{"formula": "oxidative addition reaction IrCl3 + CH4 → IrH(CH3)Cl3 in the gas phase", "xc": "ωB97X-D3(BJ)", "Hirshfeld partial charge on the Ir atom of the first reactant [e]": 0.28, "d(C–H) of the reacting bond in the second reactant [Å]": 1.10, "MBO(C–H) for the reacting bond in the second reactant": 1.00, "carbon partial charge in reactant 2 (Hirshfeld scheme) [e]": -0.17}